Computed values

[r2SCAN+rVV10] Ge(110) covered by ThP(100), lattice match 2 (remark: this method failed a lab check: work of separation): separation work = 1.52 J/m^2
[r2SCAN+rVV10 with HSE06 band edges] WSe2(0001)/BeSe(110) interface: VBO (WSe2 − BeSe) = 1.33 eV, CBO (WSe2 − BeSe) = -0.591 eV